rutile GeO2 (P42/mnm), Cu on Ge's site, charge +1, spin 2, about C2v symmetry by HSE06 hybrid DFT -> sum of Cu atomic spin populations 1.12 electrons, sum of Ge atomic spin populations -0.04 electrons, sum of O atomic spin populations 2.92 electrons
quartz (silicon(IV) oxide) (P3_221), Sn(Si)-Cu(i) pair, 0 charge state, S = 1/2, symmetry close to C1 by DD-PBE0 on HSE06 geometries (remark: this charge is never the stable one) -> sum of Cu atomic spin populations 0.01 electrons, sum of O atomic spin populations 0.51 electrons, sum of Si atomic spin populations 0.01 electrons, sum of Sn atomic spin populations 0.48 electrons
monoclinic hafnium(IV) oxide (P2_1/c), N(O)-Cu(i) pair, q = -1, S = 1/2, 4-fold coordinated O site with a mean Hf–O distance of 2.20 Å, approximate C1 symmetry by r2SCAN on HSE06 geometries (remark: this charge is never the stable one) -> sum of Cu atomic spin populations 0.27 electrons, sum of Hf atomic spin populations 0.38 electrons, sum of N atomic spin populations 0.01 electrons, sum of O atomic spin populations 0.35 electrons